We ran PBEsol ΔSCF on r²SCAN+rVV10 geometries on an O atom (in C2CoNO3; bonded to C; one of 2 alike) of the adsorbed product of the step Co(CO)3(NO) → Co(CO)2(NO)* + CO on (101)-oriented α-cristobalite SiO2 with a single-silanol surface concentration of 4.9 × 10¹⁴ cm⁻² (0.61 nm⁻² coverage) (remark: its lab check passed, but had no case like this; the product may have lower forms) and found that its O 1s BE (vs. E_vac of the adsorbate-free surface, one-point calibration to experiment) is 539.05 eV and its XPS chemical shift of O 1s from the substrate component is 1.11 eV.
We ran r²SCAN ΔSCF on r²SCAN+rVV10 geometries on a surface O atom (bonded to Hf, and to Si of the adsorbate; accepting an H bond from O; 0.3 Å below the adsorbate-free surface's top heavy atom) beside the adsorbed product of the step O-H* + SiH3(NiPr2) → O-SiH3* + HNiPr2 on hydroxylated (-111) surface of monoclinic HfO2 (2.3 terminal OH/nm², 2.3 bridging OH/nm², 2.3 H2O/nm²) (0.76 nm⁻² coverage) (remark: its lab check passed, but had no case like this; the product may have lower forms) and found that its O 1s BE (vs. E_vac of the adsorbate-free surface, one-point calibration to experiment) is 535.64 eV, its XPS chemical shift of O 1s from the substrate component is 0.90 eV, its O 1s initial-state shift vs. the substrate line is 0.20 eV and its final-state contribution to the O 1s core-level shift relative to the substrate peak is 0.70 eV.
We ran r²SCAN ΔSCF on r²SCAN+rVV10 geometries on an O atom (in C5HF6O2; bonded to C, and to 2 Zn of the surface) of reacted hexafluoroacetylacetone (enol) (split into C5HF6O2 (on Zn) and H (on O)) on fluorinated wurtzite ZnO(10-10), with 11.9 F per nm² (coverage 0.75 per nm²) (remark: its lab check passed, but had no case like this; the surface is metastable, as it has a lower form; other products may be lower) and found that its O 1s BE (vs. E_vac of the adsorbate-free surface, one-point calibration to experiment) is 538.62 eV, its XPS chemical shift of O 1s from the substrate component is 1.45 eV, its O 1s initial-state shift vs. the substrate line is 0.58 eV and its final-state contribution to the O 1s core-level shift relative to the substrate peak is 0.87 eV.
We ran PBEsol ΔSCF on r²SCAN+rVV10 geometries on a surface O atom (bonded to 2 Al, and to Si of the adsorbate; level with the adsorbate-free surface's top heavy atom; one of 2 alike) beside the adsorbed product of the step O-H* + O-SiCl3* → (O)2SiCl2* + HCl (earlier: SiCl4 binds at O-H and loses Cl as HCl) on hydroxylated α-Al2O3 (0001) facet with bridge-bonded OH at a surface concentration of 15.3/nm² (0.73 nm⁻² coverage) (remark: its lab check passed, but had no case like this; the product may have lower forms) and found that its O 1s BE (vs. E_vac of the adsorbate-free surface, one-point calibration to experiment) is 535.01 eV and its XPS chemical shift of O 1s from the substrate component is 0.67 eV.